When CsAgBr₂Cl [I4/mmm] is calculated with MS-PBEl, the theoretical widest gap near the Fermi level is 2.061 eV and the theoretical gap between filled and empty levels is 0.000 eV.
We ran r²SCAN on a Cd substitutional on In (12-fold site) in DyCoIn₅ [P4/mmm] (1-in-20 replacement) (remark: doubtful) and found that its net spin moment of the cell is 18.45 μB.